Pt3CuAl4 (space group Pmmm) was studied in LDA, where its electronic DOS in a window of about ±0.2 eV centered on the Fermi energy equals 0.284 states/eV per atom.

Within r2SCAN, tetragonal Zr2WMo (space group P4mm) is found to have an electronic DOS in a window of about ±0.2 eV centered on the Fermi energy of 0.979 states/eV per atom and an average Fermi velocity of 3.575 10⁵ m/s.

Within vdW-DF3-opt1, tetragonal Ta2Au3 (space group I4/mmm) (+2% uniaxial strain along [100], other dimensions held) is found to have an electronic DOS in a window of about ±0.2 eV centered on the Fermi energy of 0.630 states/eV per atom.

Within HSE06, hexagonal Hf2S (space group P63/mmc) (+0.75% shear strain between [0001] and [11-20]) is found to have an electronic DOS in a window of about ±0.2 eV centered on the Fermi energy of 0.334 states/eV per atom, an energy relative to the unstrained structure of 0.380 meV/atom and a shear stress σs of 0.838 GPa.

tetragonal CeCoSi (space group P4/nmm) was studied in LDA, where its electronic DOS in a window of about ±0.2 eV centered on the Fermi energy equals 2.343 states/eV per atom, its spin polarization P close to the Fermi level equals 54.22 % and its largest local spin magnetic moment μ_spin equals 0.475 μ_B.

trigonal AgScPt2Ga2 (space group P-3m1) was studied in HSE06, where its electronic DOS in a window of about ±0.2 eV centered on the Fermi energy equals 0.281 states/eV per atom.

Co2AgCuAl6 (space group P3m1) (at 3 GPa) was studied in PBEsol, where its electronic DOS in a window of about ±0.2 eV centered on the Fermi energy equals 0.364 states/eV per atom.

hexagonal NbVCo6 (space group P-6m2) was studied in LDA, where its electronic DOS in a window of about ±0.2 eV centered on the Fermi energy equals 0.937 states/eV per atom.

Within r2SCAN, monoclinic Lu2Cr2C3 (space group C2/m) (-0.8% biaxial strain in the (100) plane) (remark: doubtful: the average over energy may be far from the value at the Fermi level itself, and can even change the other way) is found to have an electronic DOS in a window of about ±0.2 eV centered on the Fermi energy of 0.536 states/eV per atom.

tetragonal VFe2Al (space group P4/mmm) was studied in LDA+SOC, where its electronic DOS in a window of about ±0.2 eV centered on the Fermi energy equals 0.509 states/eV per atom.

Within rMGGAC, tetragonal PtCo4Al5 (space group P4/m) is found to have an electronic DOS in a window of about ±0.2 eV centered on the Fermi energy of 0.348 states/eV per atom, a spin polarization P close to the Fermi level of 33.58 % and a largest local spin magnetic moment μ_spin of 0.725 μ_B.

rhombohedral Mg2HfAu2Ga2 (space group R-3m) was studied in MS2, where its electronic DOS in a window of about ±0.2 eV centered on the Fermi energy equals 0.381 states/eV per atom.

rhombohedral TiInF6 (space group R-3m) was studied in r2SCAN, where its electronic DOS in a window of about ±0.2 eV centered on the Fermi energy equals 0.099 states/eV per atom, its spin polarization P close to the Fermi level equals 23.14 % and its largest local spin magnetic moment μ_spin equals 0.409 μ_B.

Within mBEEF, InSb (space group P-6m2) (on the lattice of InBi) is found to have an electronic DOS in a window of about ±0.2 eV centered on the Fermi energy of 0.549 states/eV per atom and an average Fermi velocity of 9.907 10⁵ m/s.

Within optB88-vdW, tetragonal Nb5V2 (space group I4/mmm) is found to have an electronic DOS in a window of about ±0.2 eV centered on the Fermi energy of 1.554 states/eV per atom.

Within rev-vdW-DF2, SrAg6Sn2 (space group P4/mmm) is found to have an electronic DOS in a window of about ±0.2 eV centered on the Fermi energy of 0.297 states/eV per atom.